First-principles data

InCr3O4Cl4, sheet, +1.5% biaxial strain in its plane / GGA-PBEsol / hole effective mass (harmonic mean over directions): 0.893 m₀ / largest local magnetic moment (spin contribution): 2.868 Bohr magnetons / strain energy: 4.262 meV per atom / mean in-plane stress (σxx + σyy)/2 (negative in compression): 2.272 N/m
Zr2S3Se (P3m1) / optB88-vdW / hole effective mass (harmonic mean over directions): 0.310 m₀